{"compound": "β-trisilicon tetranitride", "system": "oxygen–aluminum complex (O_i–Al_Si), charge +1, spin 1, about C1 symmetry, nucleus: N with 2 Si at 1.73 to 1.75 Å and 1 Al at 1.83 Å, 3.0 Å from the atom with the most spin", "method": "HSE06", "¹⁴N principal hyperfine coupling constant (smallest in magnitude) [MHz]": -1.77, "¹⁴N principal hyperfine coupling constant (middle by magnitude) [MHz]": -2.53, "¹⁴N HFC tensor principal value of greatest magnitude [MHz]": 32.0, "core contribution to A_iso(¹⁴N) [MHz]": -11.6}